Computed values

When the Ga_{Si}-Mg_{Si} associate in 4H-SiC (4H host, -1 charge state, spin-1 center at hexagonal and quasi-cubic Si sites, symmetry close to C1) is calculated with r²SCAN on HSE06 geometries (remark: the ground state is unsure), the net spin on all the C atoms is 1.85 electrons, the net spin on all the Ga atoms is 0.00 electrons, the net spin on all the Mg atoms is 0.10 electrons and the net spin on all the Si atoms is 0.05 electrons. We ran PBEsol on HSE06 geometries on the C_{O}-Cu_{i} associate in baddeleyite-type HfO2 (0 charge state, spin-1/2, at the O site with 4 Hf neighbors at an average distance of 2.20 Å, near-C1 symmetry) and found that its net spin on all the C atoms is 0.55 electrons, its net spin on all the Cu atoms is 0.13 electrons, its net spin on all the Hf atoms is 0.11 electrons and its net spin on all the O atoms is 0.21 electrons. When C on O's site next to C on O's site in β-Ga2O3 [C2/m] (charge +1, spin 1/2, on the O site with 3 Ga at a mean 1.91 Å and the O site with 3 Ga at a mean 1.91 Å, about Ci symmetry) is calculated with HSE, the net spin on all the C atoms is 0.47 electrons, the net spin on all the Ga atoms is 0.33 electrons and the net spin on all the O atoms is 0.20 electrons. We ran HSE on the Ru_{C} defect in cubic C [Fd-3m] (defect charge +1, total spin 1/2, point symmetry close to D2d) and found that its net spin on all the C atoms is 0.21 electrons and its net spin on all the Ru atoms is 0.79 electrons.